DFT results

crystal & system & functional & γ_surf [J m⁻²] \\
\hline
C40 WSi2 (0001) surface & slab thickness = 4.4 Å & PET-MAD-S 1.6+D3(BJ) (machine-learned potential) & 2.54 \\